First-principles data

bare C54-TiSi2(001), S atom (bonded to H and C, and to Ti of the surface) of intact adsorbed EtSH, coverage 0.64 per nm²; r²SCAN on r²SCAN+rVV10 geometries (remark: the thin slab distorts; the surface is metastable, as it has a lower form); Bader charge of S (ground state) -0.11 e; Bader charge of S (with the core hole, counting its charge) -0.21 e; adsorbate's gain of Bader electrons with the core hole (which overstates the charge transfer) 0.66
clean (110) surface of NiAl, S atom (bonded to 2 O, and to Ni of the surface) of intact adsorbed SO2, coverage 1.08 per nm²; r²SCAN on r²SCAN+rVV10 geometries; Bader charge of S (ground state) 1.25 e; Bader charge of S (with the core hole, counting its charge) 0.81 e; adsorbate's gain of Bader electrons with the core hole (which overstates the charge transfer) 0.80
pristine Co(0001), S atom (in C2H5S; bonded to C, and to 3 Co of the surface) of reacted EtSH (split into C2H5S (on Co) and H (on Co)), coverage 1.19 per nm²; r²SCAN on r²SCAN+rVV10 geometries (remark: other products may be lower); Bader charge of S (ground state) -0.48 e; Bader charge of S (with the core hole, counting its charge) -0.42 e; adsorbate's gain of Bader electrons with the core hole (which overstates the charge transfer) 0.80
zinc-blende ZnS(110), with one H2S for each top Zn, a third of them split into SH and H, surface S atom (bonded to Zn, and to Mo of the adsorbate; accepting 2 H bonds from S; 0.2 Å below the adsorbate-free surface's top heavy atom) beside the adsorbed product of the step S-H* + MoO2Cl2 → S-MoO2Cl* + HCl, coverage 0.82 per nm²; r²SCAN on r²SCAN+rVV10 geometries (remark: the surface is metastable, as it has a lower form; the product may have lower forms); Bader charge of S (ground state) -0.79 e; Bader charge of S (with the core hole, counting its charge) -0.50 e
palladium (Pd) [Fm-3m, cubic], bound vacancy–sulfur pair, S next to 8 Pd; DFT-r2SCAN (remark: run without spin, though r2SCAN would give the crystal moments); Bader charge of S -0.22 e; Bader volume of S 14.7 Å³
dimerized (100) surface of Si0.5Ge0.5 with (2×1) periodicity and one hydrogen atom adsorbed on each dimer atom, S atom (in ClOS; bonded to O and Cl) of reacted SOCl2 (split into ClOS (on Si) and Cl (on Ge)), coverage 0.82 per nm²; r²SCAN on r²SCAN+rVV10 geometries (remark: one random arrangement of the alloy; other products may be lower; less sure, as electrons probably drifted into a level that the hole pulls down); Bader charge of S (with the core hole, counting its charge) 0.70 e; adsorbate's gain of Bader electrons with the core hole (which overstates the charge transfer) 0.38
Ru [P63/mmc], cleavage through a sheet of S on Ru sites in the (0001) plane, 3.95 S per nm² or 1 per 4 primitive cells of the plane, neutral cell, cut between atomic planes 2.13 Å apart, with S on the relaxed surface after cleaving; DFT-r2SCAN; Bader charge of S -0.52 e; shortest S-Ru distance 2.271 Å; height of S above the outermost host atom 0.20 Å
pristine W(110), S atom (in C4H9S; bonded to C, and to 3 W of the surface) of reacted BuSH (split into C4H9S (on W) and H (on W)), coverage 0.88 per nm²; r²SCAN on r²SCAN+rVV10 geometries (remark: other products may be lower); Bader charge of S (ground state) -0.72 e; Bader charge of S (with the core hole, counting its charge) -0.61 e; adsorbate's gain of Bader electrons with the core hole (which overstates the charge transfer) 0.78
pristine Rh(111), S atom (bonded to C, and to Rh of the surface) of intact adsorbed COS, coverage 1.01 per nm²; r²SCAN on r²SCAN+rVV10 geometries (remark: at best metastable, as a reacted form is lower); Bader charge of S (ground state) 0.47 e; Bader charge of S (with the core hole, counting its charge) 0.15 e; adsorbate's gain of Bader electrons with the core hole (which overstates the charge transfer) 0.73
2H-WS2 [P63/mmc], interstitial H, 2H polytype, at the measured lattice, charge -1; DFT-r2SCAN; Bader charge of S (mean over 2 atoms 3.6 Å from the defect's centre) -0.70 e; Bader charge of S (one atom 3.7 Å from the defect's centre) -0.68 e; Bader charge of W (one atom 3.8 Å from the defect's centre) 1.35 e; Bader charge of W (mean over 2 atoms 4.1 Å from the defect's centre) 1.35 e; Bader charge of W (one atom 4.2 Å from the defect's centre) 1.25 e; Bader charge of S (one atom 4.4 Å from the defect's centre) -0.71 e
clean (100) surface of TiN, S atom (in F2S, which has no bond to the surface; bonded to 2 F) of reacted SF6 (split into F2S (with no bond to the surface) and 4 × F (on Ti)), coverage 0.86 per nm²; r²SCAN on r²SCAN+rVV10 geometries (remark: other products may be lower; a charge-transfer final state, so the main line may lie higher); Bader charge of S (with the core hole, counting its charge) 1.09 e; adsorbate's gain of Bader electrons with the core hole (which overstates the charge transfer) 0.89
RuAl [Pm-3m], S migration by the interstitial mechanism, at the highest saddle for diffusion in three dimensions, S next to 4 Ru and 3 Al, host Ru displaced off the lattice sites; DFT-r2SCAN; Bader charge of S -1.16 e; Bader volume of S 14.4 Å³
molybdenite (moly disulfide) [P6_3/mmc, hexagonal], vacancy-O pair (Vac_Mo–O_S), 2H polytype, at the measured lattice, charge -2; DFT-r2SCAN; Bader charge of S (one atom 2.1 Å from the defect's centre) -0.25 e; Bader charge of Mo (one atom 2.3 Å from the defect's centre) 1.57 e; Bader charge of Mo (one atom 2.4 Å from the defect's centre) 1.45 e; Bader charge of S (one atom 2.4 Å from the defect's centre) -0.61 e; Bader charge of S (one atom 2.6 Å from the defect's centre) -0.26 e; Bader charge of S (one atom 2.9 Å from the defect's centre) -0.61 e
scandium trialuminide (Al3Sc) [Pm-3m, cubic], one S atom captured by the Sc monovacancy, S next to 4 Al and 1 Sc; DFT-r2SCAN; Bader charge of S -2.03 e; Bader volume of S 24.3 Å³
elemental silicon (Si) [Fd-3m, cubic], S_Si at the (111) extrinsic stacking fault, charge 0; r²SCAN (VASP); Bader charge of S (on the site nearest the fault plane) -1.0 e; shortest S-Si distance (on the site nearest the fault plane) 2.387 Å; displacement of S off its site (on the site nearest the fault plane) 0.02 Å; Bader charge of S (far from the fault) -1.1 e; shortest S-Si distance (far from the fault) 2.447 Å; displacement of S off its site (far from the fault) 0.01 Å
iridium (Ir) [Fm-3m, cubic], S substituting for Ir at the (111) coherent twin boundary; DFT-r2SCAN; Bader charge of S (on the site nearest the fault plane) -0.19 e; distance from S to its nearest atom (on the site nearest the fault plane) 2.343 Å; Bader charge of S (far from the fault) -0.19 e; distance from S to its nearest atom (far from the fault) 2.344 Å; relaxation volume (far from the fault) 2.4 Å³
bare Mo(110), S atom (bonded to 4 Mo of the surface) of reacted SOCl2 (split into S (on Mo), O (on Mo) and 2 × Cl (on Mo)), coverage 0.89 per nm²; r²SCAN on r²SCAN+rVV10 geometries (remark: other products may be lower); Bader charge of S (ground state) -0.87 e; Bader charge of S (with the core hole, counting its charge) -0.66 e; adsorbate's gain of Bader electrons with the core hole (which overstates the charge transfer) 0.81
hydroxylated hexagonal La2O3(0001), with 10.0 OH per nm², S atom (in CH3O3S; bonded to 3 O and C) of the adsorbed product of the step OH* + MeSO3H → O3SMe* + H2O, coverage 0.83 per nm²; r²SCAN on r²SCAN+rVV10 geometries (remark: one of several forms of this termination; the surface is metastable, as it has a lower form; the product may have lower forms; a little less sure, as it converged slowly); Bader charge of S (with the core hole, counting its charge) 2.40 e; adsorbate's gain of Bader electrons with the core hole (which overstates the charge transfer) 0.12
hydroxylated (-111) surface of monoclinic ZrO2 with 4.5 bridging OH groups per nm², S atom (in C2H5S; bonded to C, and to 2 Zr of the surface) of the adsorbed product of the step OH* + EtSH → SEt* + H2O, coverage 0.75 per nm²; r²SCAN on r²SCAN+rVV10 geometries (remark: the product may have lower forms); Bader charge of S (ground state) -0.61 e; Bader charge of S (with the core hole, counting its charge) -0.36 e; adsorbate's gain of Bader electrons with the core hole (which overstates the charge transfer) 0.34
gaseous ethanethiol (EtSH), S atom (bonded to H and C), isolated molecule; r²SCAN on r²SCAN+rVV10 geometries; Bader charge of S (ground state) 0.00 e; Bader charge of S (with the core hole, counting its charge) 0.03 e
amorphous SiO2 with a surface OH density of 4.1 nm⁻², S atom (in a molecule with no bond to the surface; bonded to H and C; accepting an H bond from O) of intact adsorbed EtSH, coverage 0.69 per nm²; r²SCAN on r²SCAN+rVV10 geometries (remark: one small patch, and a learned potential made the glass; the surface is metastable, as it has a lower form); Bader charge of S (ground state) 0.02 e; Bader charge of S (with the core hole, counting its charge) -0.03 e; adsorbate's gain of Bader electrons with the core hole (which overstates the charge transfer) 0.10
germanium (Ge) [Fd-3m, cubic], substitutional S on the Ge site at the (111) intrinsic stacking fault, charge 0; r²SCAN (VASP); Bader charge of S (on the site nearest the fault plane) -0.7 e; shortest S-Ge distance (on the site nearest the fault plane) 2.554 Å; displacement of S off its site (on the site nearest the fault plane) 0.01 Å; Bader charge of S (far from the fault) -0.6 e; shortest S-Ge distance (far from the fault) 2.540 Å; displacement of S off its site (far from the fault) 0.01 Å
hydroxylated α-Al2O3(0001) (15.3 bridging OH/nm²), S atom (in C2H5S; bonded to C, and to Al of the surface; accepting 2 H bonds from O) of the adsorbed product of the step OH* + EtSH → SEt* + H2O, coverage 0.73 per nm²; r²SCAN on r²SCAN+rVV10 geometries (remark: the product may have lower forms); Bader charge of S (ground state) -0.71 e; Bader charge of S (with the core hole, counting its charge) -0.38 e; adsorbate's gain of Bader electrons with the core hole (which overstates the charge transfer) 0.23
titanium monoaluminide (TiAl) [P4/mmm, tetragonal], one S atom captured by the Al monovacancy, S next to 8 Ti and 4 Al; DFT-r2SCAN (remark: run without spin, though r2SCAN would give the crystal moments); Bader charge of S -1.52 e; Bader volume of S 21.5 Å³
m-hafnium(IV) oxide, vacancy-S pair (Vac_O–S_O), charge +2, on the O site with 3 Hf at 2.04 to 2.14 Å, atom: S with 4 Hf at 2.43 to 2.71 Å and 6 O at 2.64 to 3.13 Å, part of the defect; DFT-r2SCAN; Bader charge of S (ground state) -1.17 e
bare AlN(10-10), S atom (in SH; bonded to H, and to Al of the surface) of reacted H2S (split into SH (on Al) and H (on N)), coverage 1.08 per nm²; r²SCAN on r²SCAN+rVV10 geometries (remark: other products may be lower); Bader charge of S (ground state) -0.71 e; Bader charge of S (with the core hole, counting its charge) -0.36 e; adsorbate's gain of Bader electrons with the core hole (which overstates the charge transfer) 0.20
cobalt monoaluminide (CoAl) [Pm-3m, cubic], one S atom captured by the Al monovacancy, S next to 8 Co and 6 Al; DFT-r2SCAN (remark: run without spin, though r2SCAN would give the crystal moments); Bader charge of S -0.81 e; Bader volume of S 13.4 Å³
bare InP(110), S atom (bonded to H and C, and to In of the surface) of intact adsorbed EtSH, coverage 0.68 per nm²; r²SCAN on r²SCAN+rVV10 geometries; Bader charge of S (ground state) -0.08 e; Bader charge of S (with the core hole, counting its charge) -0.11 e; adsorbate's gain of Bader electrons with the core hole (which overstates the charge transfer) 0.32
GaSb [F-43m], S on Sb's site at the antiphase boundary on (110), charge +1; r²SCAN (VASP); Bader charge of S (on the site nearest the fault plane) -0.8 e; shortest S-Ga distance (on the site nearest the fault plane) 2.550 Å; displacement of S off its site (on the site nearest the fault plane) 0.08 Å; Bader charge of S (far from the fault) -0.9 e; shortest S-Ga distance (far from the fault) 2.534 Å; displacement of S off its site (far from the fault) 0.01 Å
pristine Cu(111), S atom (bonded to H and C, and to Cu of the surface) of intact adsorbed MeSH, coverage 1.14 per nm²; r²SCAN on r²SCAN+rVV10 geometries; Bader charge of S (ground state) 0.04 e; Bader charge of S (with the core hole, counting its charge) -0.11 e; adsorbate's gain of Bader electrons with the core hole (which overstates the charge transfer) 0.60
wurtzite ZnO [P63mc], Li on Zn's site next to S on O's site, charge -1, atom: S with 3 Zn at 2.22 to 2.23 Å and 1 Li at 2.27 Å, part of the defect; DFT-r2SCAN; Bader charge of S (ground state) -1.02 e
carborundum (SiC) [F-43m, cubic], S substituting for C at the (111) coherent twin boundary, a rotation twin, charge 0; DFT-r2SCAN (remark: the charge may not stay on the guest); Bader charge of S (on the site nearest the fault plane) -1.65 e; distance from S to its nearest atom (on the site nearest the fault plane) 2.195 Å; Bader charge of S (far from the fault) -1.68 e; distance from S to its nearest atom (far from the fault) 2.189 Å; relaxation volume (far from the fault) 9.2 Å³